DFT results

## ordered Ta₁.₇₅Nb₀.₂₅Pt (I4mm)
PET-OMat-S (machine-learned potential) results
shear sound speed (polycrystalline): 1.983 km/s
elastic Debye temperature θD: 256.1 K

## MoRu (Pmmn)
DFT (PBEsol) results
shear sound speed (polycrystalline): 3.222 km/s
elastic Debye temperature θD: 441.8 K

## ordered AgI₀.₂₅Cl₀.₇₅ (Pm3̄m)
DFT (PBEsol) results
shear sound speed (polycrystalline): 1.283 km/s
elastic Debye temperature θD: 154.4 K

## Ta₄Nb₂V (Cmmm)
HSE06 hybrid DFT results
shear sound speed (polycrystalline): 2.199 km/s
elastic Debye temperature θD: 283.2 K

## ordered BaSn₀.₇₅Ge₀.₂₅O₃ (P1)
DFT (PBEsol) results
shear sound speed (polycrystalline): 2.251 km/s
elastic Debye temperature θD: 284.5 K

## BaMnSb (P4/nmm)
DFT (PBEsol) results
remark: not the ground state
shear sound speed (polycrystalline): 1.716 km/s
elastic Debye temperature θD: 187.7 K

## ordered Cd₀.₂₅Hg₀.₂₅Zn₀.₅Te₀.₇₅Se₀.₂₅ (Cm)
MACE-MPA-0+D3(BJ) (machine-learned potential) results
shear sound speed (polycrystalline): 1.542 km/s
elastic Debye temperature θD: 165.9 K

## Zn₄VPN₆ (Cm)
DFT (PBEsol) results
shear sound speed (polycrystalline): 3.789 km/s
elastic Debye temperature θD: 569.7 K